Simulation summary

one Re atom on free-standing monolayer h-BN with a single B vacancy whose 3 rim atoms are replaced by O by RPBE on r2SCAN+rVV10 geometries (remark: the same calculation in r2SCAN+rVV10 missed its lab check) → most favorable site energy, adatom on the perfect sheet as reference -0.10 eV